Q: What does RPBE + transition-state theory with a kT/h prefactor give for a C₃≡Si• centre near the nitrided SiO2/4H-SiC interfaces on the polar faces (0.7 Å into the 4H-SiC from interface 1, the Si face, (0001), of 4H-SiC against nitrided SiO2, total charge 0, reaction: Si-H + HF → Si-F + H2) (remark: one path at one site in one model; not checked against measurements)?
A: The log10 of the zero-point-corrected forward rate per second (at 125 °C) is -6.2 and the log10 of the zero-point-corrected forward rate per second (at 400 °C) is 1.8.

Q: What does ωB97X-D3(BJ) give for the product complex for the gas-phase ligand-exchange reaction RhF6 + In(CH3)3 → Rh(CH3)F5 + In(CH3)2F (on the quartet potential energy surface)?
A: The Rh-F distance (bond that the reaction breaks) is 4.25 Å, the Rh-F Mayer bond order (bond that the reaction breaks) is 0.00, the In-C distance (bond that the reaction breaks) is 4.95 Å, the In-C Mayer bond order (bond that the reaction breaks) is 0.00, the Rh-C distance (bond that the reaction forms) is 2.02 Å and the Rh-C Mayer bond order (bond that the reaction forms) is 0.96.

Task: estimate the PBEsol result for the band of the O-H stretch of weakly hydrogen-bonded OH bonded to two Al (the lower in wavenumber of 2 such; one mode per cell) at the reacting site before the step O-SiMe3* + Al2Me6 → O-Al2Me5* + SiMe4 (earlier: SiMe3(NMe2) binds at O-H and loses NMe2 as HNMe2) on α-Al2O3(0001) (hydroxylated, bridging OH: 15.3 nm⁻²) (1.4 nm² surface cell) (remark: such values missed their lab check in r2SCAN+rVV10).
Answer: harmonic wavenumber 3716 cm-1

Q: What does PBEsol give for α-In2Se3-type monolayer In2S2Se (S-In-S-In-Se, bottom to top) (relaxed from a polar start, tetrahedral metal below and octahedral metal above) (remark: not checked against measurements; another form is lower than the polar one)?
A: The lattice constant is 3.921 Å, the thickness between its outer atomic planes is 6.45 Å, the height of the middle anion above the metals' mean is 0.406 Å, the out-of-plane 2D polarization (positive upward) is -11.18 pC/m and the electrostatic potential step (vacuum above minus below) is -1.262 V.

Task: estimate the LAK on r2SCAN geometries result for an O atom (bonded to 2 In and 1 Zn at 1.98 to 2.12 Å) in amorphous In-Ga-Zn oxide (In:Ga:Zn = 3:2:1) (defect-free, quenched sample 5) (remark: such values missed their lab check; a learned potential made the glass).
Answer: quadrupole coupling C_Q of ¹⁷O -3.53 MHz

Q: What does PBEsol on r2SCAN geometries give for an additional antimony atom in the amorphous Ta4N matrix (largest-void insertion with ionic relaxation, mean of the per-site values) (remark: the same calculation in r2SCAN missed its lab check; a learned potential made the glass; the glass settled further at some sites; other atoms move most in some hops; single hops understate the barrier to diffusion)?
A: The barrier of the easiest single hop is 2.24 eV and the solution energy at the easiest hop's saddle (against bulk Sb) is 2.03 eV.

Task: estimate the HISS result for H interstitial near the amorphous La2O3/amorphous SiO2 interface (1.6 Å inside amorphous La2O3 from interface 2, 1×La + 1×O bonding in charge state +1, 3×La in charge state -1, Fermi level at VBM(a-La2O3), μ referenced to gas-phase H2) (remark: one site in one model; not checked against measurements).
Answer: formation energy (charge +1) -3.94 eV and formation energy (charge -1) 3.50 eV

Q: What does r2SCAN give for an O atom (bonded to 3 Ga; 3.46 Å from the defect) (the higher in shift of 2 such) at an O vacancy (charge +2; the missing O was bonded to 3 Ga; nearest metals Ga at 1.6 Å, Ga at 2.0 Å, Ga at 2.1 Å, Ga at 3.6 Å and Ga at 3.6 Å) in amorphous Ga2O3 (remark: not checked against measurements; a learned potential made the glass; includes a lasting rearrangement of the glass; without the cell's charged background, about 0.2 eV higher per unit of positive charge; with the core hole its sign may differ)?
A: The initial-state O 1s binding-energy shift (relative to its element's mean in the defect-free film) is 0.74 eV and the initial-state O 1s binding-energy shift (relative to the same atom without the defect) is -0.03 eV.

Q: What does rev-vdW-DF2//r2SCAN+rVV10 give for the reaction Cu* + Cl* → Cu vacancy + CuCl(g) at a top Cu atom (originally bonded to 3 Cl) on (110) CuCl (1.60 nm² supercell) (remark: not checked against measurements; the whole slab distorted, so it may not be the real surface)?
A: The desorption energy of the etch product is 2.58 eV.

Q: What does rev-vdW-DF2 give for a single C adatom on monolayer WS2 (remark: the same calculation in r2SCAN+rVV10 missed its lab check on barriers; assumes that the spin changes freely along the path)?
A: The hopping diffusion barrier in the easiest direction is 0.486 eV.

Task: estimate the PBEsol on HSE06 geometries result for an yttrium atom occupying a hafnium lattice site in ordered Hf0.5Zr0.5O2 (Pc, no. 7) (polar orthorhombic phase, Hf and Zr in alternate (001) planes, charge +1, spin 1, about C1 symmetry, nucleus: Y with 7 O at 2.15 to 2.40 Å, part of the defect, 4.63 Å from the atom with the most spin) (remark: a lower, rearranged state exists; the defect's images may have set the spin's place; the isotropic part lacks core polarization).
Answer: isotropic ⁸⁹Y hyperfine coupling a -0.64 MHz and axial ⁸⁹Y hyperfine coupling b (A∥ = a + 2b) -0.55 MHz

Task: estimate the HSE06 result for near-interface O vacancy in HfO2/Ge(001) (a-HfO2, 0.4 Å from interface 1 = upper Ge(001) surface in contact with HfO2) (remark: one site in one model; a metastable level; includes a wider rearrangement of the stack; this method missed its lab check).
Answer: transition level above valence band of Ge (-1/-2) 0.57 eV

Task: estimate the HSE06-D3(BJ)//r2SCAN+rVV10 result for the reaction Zn(C2H5)2(g) + NH2* → NH(ZnC2H5)* + C2H6(g) (exchange with a surface group; the two bonds swap partners) at a surface Ga atom on H-terminated GaN(0001) apart from the reaction site (three out of four top-layer atoms carry H, as does an Ga next to the site, 1.05 nm² simulation cell) (remark: not checked against measurements; a barrierless path may exist; a higher saddle may lie on the way; the saddle covers only a later part of the step; the surface rearranged as it relaxed).
Answer: activation barrier (from the start of the path) 1.73 eV, transition-state energy (relative to the separated reactants) -0.90 eV and overall barrier (largest rise from any state to a later one, desorption included) 1.87 eV

Q: What does r2SCAN give for an O vacancy with added 2 H near the interface of amorphous HfO2 on amorphous SiO2 (2.7 Å into the amorphous HfO2 from interface 1) (remark: one site in one model; a metastable level in HSE06; the same calculation in HSE06 missed its lab check)?
A: The transition level above valence band of amorphous HfO2 (+1/0) is 1.88 eV.

Task: estimate the LAK with a full core hole on r2SCAN geometries result for an O atom (neighbours Ga at 2.00 Å (which has 5 O), Zn at 2.01 Å (4 O), In at 2.06 Å (4 O), Zn at 2.06 Å (4 O); 1.72 Å from the defect) at an O vacancy (charge +2; the missing O was bonded to 2 In and 2 Zn; nearest metals Zn at 2.2 Å, In at 2.2 Å, Zn at 2.6 Å, In at 2.6 Å and Ga at 3.3 Å) in In-Ga-Zn oxide (amorphous, 5:1:6 metal atomic ratio) (remark: such values missed their lab check; a learned potential made the glass).
Answer: shift of the onset of the O K-edge absorption (relative to the same atom without the defect) -0.75 eV and shift of the centroid of the O K-edge absorption (relative to the same atom without the defect) -0.66 eV

Task: estimate the r2SCAN+rVV10 result for antipolar orthorhombic (Pbca) Hf0.5Zr0.5O2 doped with 12.5 cat.% Ti (polar-phase (001) in-plane lattice, ε∥ = +2%, this phase in its lowest-energy epitaxial orientation, single quasirandom Hf14Zr14Ti4O64 supercell) (remark: not checked against measurements).
Answer: energy relative to the polar Pca21 film -4.9 meV per formula unit